Computed values

Crystal & Case & Theory & Remark & Quadrupole coupling C_Q of ¹⁷O [MHz] & Field-gradient asymmetry η \\
\hline
low-density amorphous structure of InGaZnO4 at 5.24 grams per cubic centimetre & O atom (bonded to 1 Ga and 3 Zn; to 1 Ga and 2 Zn without the defect; 3.07 Å from the defect) at an O vacancy holding one H (charge +1; as H on metal; the missing O was bonded to 2 In and 2 Zn; nearest metals Zn at 1.7 Å, In at 2.3 Å, Zn at 2.4 Å, In at 2.8 Å and Zn at 4.3 Å) & r²SCAN & such values missed their lab check; a learned potential made the glass; includes a lasting rearrangement of the glass & -1.69 & 0.78 \\